amorphous SiO2 with 4.1 OH per nm², bis(acetylacetonato)dicarbonylruthenium adsorbed, 1.45 nm² cell / transition-state theory on rev-vdW-DF2//r2SCAN+rVV10 (remark: not checked against measurements; one patch of a glass that a learned potential made; the slab has a lower form) / activation energy of non-dissociative desorption at 250 °C (Arrhenius) 1.12 eV / common logarithm of k$_{des}$ in s⁻¹ for the molecularly adsorbed species leaving intact at 150 °C 7.1 / common logarithm of k$_{des}$ in s⁻¹ for the molecularly adsorbed species leaving intact at 250 °C 9.7 / common logarithm of k$_{des}$ in s⁻¹ for the molecularly adsorbed species leaving intact at 350 °C 11.4 / common logarithm of k$_{des}$ in s⁻¹ for the molecularly adsorbed species leaving intact at 450 °C 12.6